crystal & space group & case & method & remark & result \\
\hline
Ba-doped, O-deficient anatase TiO2 (1 Ba_Ti + 1 V_O in 8 f.u.) & - & lowest arrangement found, stress-free & DFT-PBEsol & the same calculation in r2SCAN+rVV10 missed its lab check; the rutile cell is partly reconstructed; the anatase cell is probably only metastable; the anatase cell is partly reconstructed; these methods wrongly put other TiO2 phases below rutile & energy relative to the rutile phase -90.7 meV per formula unit \\
amorphous Si3N4 with 4.3 NH2 and 4.3 NH per 100 Å² of surface & - & reaction Ru(tmm)(CO)3 → Ru(tmm)(CO)2* + CO (Ru(tmm)(CO)3 = tricarbonyl(trimethylenemethane)ruthenium) at a full inhibitor layer of butylamine (bound by BuNH2 → C4H11N*; 1.7 per nm²), less one molecule per cell,, 1.16 nm² cell, gas at 10 Pa & transition-state theory on rev-vdW-DF2//r²SCAN+rVV10 & not checked against measurements; its edge-sharing tetrahedra may be unusually reactive; one patch of a glass that a learned potential made; other bonds change too; the slab has a lower form; with estimated vibrations & Arrhenius activation energy of desorption of the gaseous product (250 °C) 0.14 eV; log10 of the rate constant of desorption of the gaseous product in s⁻¹ (250 °C) 12.9 \\
amorphous In-Ga-Zn oxide (In:Ga:Zn = 1:3:6) & - & O atom (bonded to 2 Ga and 2 Zn at 1.89 to 2.15 Å), defect-free, quenched sample 2 & r²SCAN with semicore states & such values missed their lab check; a learned potential made the glass & quadrupole coupling C_Q of ¹⁷O 2.85 MHz \\
InGaZnO4 in a low-density amorphous state at 4.75 g/cm³ & - & O atom (bonded to 2 In, 1 Ga and 1 Zn; 3.42 Å from the defect) at an O vacancy (charge 0; the missing O was bonded to 1 In and 2 Ga; nearest metals Ga at 1.5 Å, In at 1.9 Å, Ga at 2.7 Å, Zn at 3.2 Å and Zn at 3.3 Å) & LAK on r²SCAN geometries & such values missed their lab check; a learned potential made the glass & quadrupole coupling C_Q of ¹⁷O 3.68 MHz \\
Cl on O's site in amorphous In-Ga-Zn oxide (In:Ga:Zn = 3:1:1) & - & at an O site originally bonded to In at 2.06 Å, In at 2.06 Å, In at 2.17 Å, Fermi level at the conduction band minimum, against ½Cl2 and ½O2 & hybrid DFT (HSE06) & a learned potential made the glass; not checked against measurements; one site in one model & formation energy (charge +1) 0.92 eV \\
gaseous SnMeI & - & name: iodo(methyl)tin & r²SCAN-D4//ωB97X-D3(BJ) & not checked against measurements; probably a little low, as the bonds to iodine come out too short & vertical electron affinity 1.25 eV; anion vertical detachment energy 1.47 eV \\
TiNi2Cu & Pmmn & r2SCAN structure, axes a < c < b & hybrid DFT (HSE06) & - & ballistic conductance per area (across the (001) plane) 0.423 ×10¹⁵ S/m²; ballistic conductance per area (across the (100) plane) 0.746 ×10¹⁵ S/m²; ballistic conductance per area (across the (010) plane) 0.754 ×10¹⁵ S/m²; ballistic conductance per area (across the (110) plane) 0.703 ×10¹⁵ S/m²; ballistic conductance per area (across the (101) plane) 0.603 ×10¹⁵ S/m²; ballistic conductance per area (across the (011) plane) 0.560 ×10¹⁵ S/m² \\
HfCp(NMe2)3 adsorbed on a free sheet of graphene & - & coverage 0.77 per nm², intact & r²SCAN+rVV10 & - & net Bader charge on the adsorbate 0.01 e; work function change on adsorption -0.13 eV \\